Calculated properties

| Crystal | Symmetry | Case | Theory | Remark | Result |
|---|---|---|---|---|---|
| IrPt3Sb8 | R-3 | 193Ir Mössbauer spectrum | r2SCAN meta-GGA | - | quadrupolar splitting for Ir -0.96 mm/s; main component Vzz of the EFG tensor at Ir -6.20 ×10²¹ V/m²; (Vxx − Vyy)/Vzz at the Ir site 0.00 |
| Cl14Co3Rb6 | P1 | - | HSE06 hybrid DFT | - | calculated Eg^dir 1.59 eV |
| AuBaLaS2Se | Cmcm | - | r2SCAN+rVV10 | - | main component Vzz of the EFG tensor at Au -13.0 ×10²¹ V/m²; (Vxx − Vyy)/Vzz at the Au site 0.91; magnitude of the Au quadrupole coupling constant 172 MHz; highest-frequency Au NQR line 97.2 MHz |
| Pm-3m ScPt3(111) on P3221 SiO2(10-10) | - | - | r2SCAN+rVV10 | - | potential step due to the interface dipole -0.17 eV |
| Ba6Cl2P3 | C2/m | - | r2SCAN+rVV10 | - | net spin moment 0.00 μB/atom |
| monolayer α-In2Se3 (tetrahedral In down) on an Ir(110) electrode | - | - | r2SCAN+rVV10 | the sheet didn't stay whole | sheet-induced vacuum level shift 0.223 eV |
| Ag3AuY4 | P4/mmm | 197Au Mössbauer spectrum | r2SCAN meta-GGA | - | quadrupolar splitting for Au -0.46 mm/s; main component Vzz of the EFG tensor at Au -4.38 ×10²¹ V/m²; (Vxx − Vyy)/Vzz at the Au site 0.00 |
| BaMgO2 | Cmcm | Ba-on-Mg antisite (Ba_Mg), growth conditions giving the lowest defect formation energy | r2SCAN with HSE06 band edges | - | formation energy with the Fermi level at midgap 1.86 eV |
| petedunnite (CaO6Si2Zn) | C2/c | neutral Zn vacancy (V_Zn), in the zinc-rich limit | r2SCAN meta-GGA | - | unrelaxed E_form 8.14 eV |
| monoclinic ZrO2 | P21/c | N on O's site next to Sr on Zr's site | r2SCAN meta-GGA | N_O–Sr_Zr(+5) may not be converged; the host may rearrange around Sr_Zr(0) | E_bind (energy cost of separating the pair) for N_O••••• + Sr_Zr× → (N_O–Sr_Zr)••••• 1.12 eV |
| GeIrMn3 | P2_13 | - | r2SCAN meta-GGA | - | magnitude of the Ir quadrupole coupling constant 134 MHz; highest-frequency Ir NQR line 76.2 MHz |
| MoCoNi6 | Amm2 | - | r2SCAN + spin-orbit coupling | - | orbital magnetic moment of molybdenum with spins along the b axis -0.002 μB; m_orb(Mo) for M ∥ c 0.002 μB |